{"formula": "beta-Ga2O3", "sg": "C2/m", "case": "Be on Ga's site next to Si on Ga's site, charge +1, spin 1/2, on the Ga site with 4 O at a mean 1.84 Å and the Ga site with 4 O at a mean 1.84 Å, about Cs symmetry, nucleus: Ga with 4 O at 1.83 to 1.87 Å, 3.37 Å from the atom with the most spin, mean of 2 alike", "xc": "DD-PBE0 on HSE06 geometries", "⁶⁹Ga quadrupolar coupling constant C_Q [MHz]": 22.6, "site spin magnetisation (Voronoi-cell integration) [electrons]": 0.000}
{"formula": "gallium(III) nitride", "case": "Ru-for-Ga substitution (Ru_Ga), charge -1, spin 2, about Cs symmetry, nucleus: Ga with 4 N at 1.90 to 1.96 Å, 3.24 Å from the atom with the most spin, mean of 2 alike", "xc": "r2SCAN on HSE06 geometries", "remark": "the ground state is unsure", "⁶⁹Ga quadrupolar coupling constant C_Q [MHz]": -10.5, "site spin magnetisation (Voronoi-cell integration) [electrons]": 0.009}